Computed values

CuPbAsO₄ (P1̄, triclinic) ((001) biaxial strain, ε = -1.5%) was studied in r2SCAN meta-GGA, where its lattice constant a equals 4.793 Å, its lattice constant b equals 5.758 Å, its lattice constant c equals 8.089 Å, its density equals 6.444 g/cm³, its mean distance to the nearest neighbour equals 1.811 Å and its shortest distance from As to its first shell of neighbours equals 1.678 Å.
Ca₂Sn₂SiP (P4mm, tetragonal) was studied in PET-MAD-S 1.6 (machine-learned potential) (remark: without LO-TO splitting), where its top optical phonon equals 339 cm-1.
Within r2SCAN meta-GGA, ordered CsNa₀.₅Li₀.₅Te₀.₇₅Se₀.₂₅ (Fmm2, orthorhombic) is found to have a density of 3.964 g/cm³, a mean distance to the nearest neighbour of 3.217 Å, a lattice constant a of 10.28 Å, a lattice constant b of 10.30 Å, a lattice constant c of 16.67 Å and a mean distance from Te to its 4 nearest neighbours of 3.051 Å.
ordered In₀.₄Sc₀.₆N (C2/m, monoclinic) was studied in r2SCAN meta-GGA, where its volume equals 11.9 Å³/atom.
Within r2SCAN meta-GGA, NiSn (P63/mmc) is found to have a density of states within about 0.2 eV of the Fermi level of 0.501 states/eV per atom and a mean Fermi velocity of 7.240 10⁵ m/s.
Within PBEsol on HSE06 bands + spin-orbit coupling, In₂AlP₂As (P3m1, trigonal) is found to have a hole mobility at 300 K (in the basal plane) of 224.7 cm²/(V s), a hole mobility at 300 K (along c) of 107.6 cm²/(V s), a hole mobility at 300 K (in the strained plane, on average) of 224.7 cm²/(V s) and a hole mobility at 300 K (normal to the strained plane) of 107.6 cm²/(V s).
caesium hexachloroantimonate (R3̄, rhombohedral) ((0001) biaxial strain, ε = +1.2%) was studied in DFT (PBEsol), where its theoretical smallest direct gap equals 2.070 eV.
Within r2SCAN meta-GGA, SrYAlGa₃ (R3m, rhombohedral) is found to have a density of states within about 0.4 eV of the Fermi level of 0.453 states/eV per atom, a highest zone-centre vibration of the computed cell of 278.7 cm⁻¹ and an energy of mixing from SrYAl4 and SrYGa4 in the F-43m structure of -10.68 meV/atom.
Mg₂PbGeP₄ (I4̄, tetragonal) (same cell size and shape as Mg₂PbGeAs₄) was studied in MACE-MPA-0 (machine-learned potential), where its lowest optical phonon at the zone centre (negative if imaginary) equals 75.56 cm⁻¹.
ordered In₀.₂₅Al₀.₇₅P₀.₇₅As₀.₂₅ (P3m1, trigonal) was studied in DFT-LDA, where its lowest optical phonon at the zone centre (negative if imaginary) equals 54.88 cm⁻¹.
LuScN₂ (C2/m, monoclinic) was studied in SevenNet-0 (machine-learned potential), where its shear modulus (Hill average) equals 105.0 GPa, its Young's modulus (Hill average) equals 267.0 GPa, its Poisson's ratio (Hill average) equals 0.271, its longitudinal speed of sound in a polycrystal equals 6.375 km/s, its transverse speed of sound in a polycrystal equals 3.575 km/s and its elastic Debye temperature equals 510.1 K.
Ti₂TaMo₃ (Cmmm, orthorhombic) ([100] axis strained uniaxially by +2%) was studied in DFT (PBEsol), where its density of states within about 0.2 eV of the Fermi level equals 1.407 states/eV per atom, its energy relative to the unstrained cell equals 1.508 meV/atom and its uniaxial stress, positive in tension equals 1.866 GPa.